Computed values

## Ca-doped wurtzite ZnO with Ca on 50% of cation sites, zero stress, one Zn24Ca24O48 SQS supercell, coherent switching path through the planar layered-hexagonal structure
LDA results
remark: the same calculation in r2SCAN+rVV10 missed its lab check; real films switch at far lower fields
intrinsic coercive field from the path's steepest slope (forward): 5.1 MV/cm
intrinsic coercive field from the path's steepest slope (backward): 4.2 MV/cm

## w-Al0.67Sc0.33N with mutually compensating cation and nitrogen vacancies (2.08% and 2.08% of the respective sublattices), zero stress, one Al31Sc16N47 SQS supercell, coherent switching path through the planar layered-hexagonal structure
r²SCAN results
remark: the same calculation in r2SCAN+rVV10 missed its lab check; real films switch at far lower fields
intrinsic coercive field from the path's steepest slope (forward): 11.5 MV/cm
intrinsic coercive field from the path's steepest slope (backward): 11.9 MV/cm

## lanthanum- and yttrium-doped Pca2_1 ZrO2 with the two dopants on 3.12% and 3.12% of the cation sites respectively and 1.56% of the O sites vacant for charge compensation, zero stress, single Zr30LaYO63 SQS cell, homogeneous polarization switching with polar and spacer layers interchanged
r²SCAN results
remark: the same calculation in r2SCAN+rVV10 missed its lab check; real films switch at far lower fields
intrinsic coercive field from the path's steepest slope (forward): 7.6 MV/cm
intrinsic coercive field from the path's steepest slope (backward): 6.8 MV/cm

## polar orthorhombic (Pca21) HfO2 with Al on 6.25% of the cation sites and compensating vacancies on 1.56% of the O sites, (111) film at 0% biaxial strain, one quasi-random Hf30Al2O63 cell, uniform polarization reversal with the polar and spacer layers swapping roles
GGA-PBEsol results
remark: the same calculation in r2SCAN+rVV10 missed its lab check; another path to the same state is lower; real films switch at far lower fields
intrinsic coercive field from the path's steepest slope (forward): 11.5 MV/cm
intrinsic coercive field from the path's steepest slope (backward): 9.8 MV/cm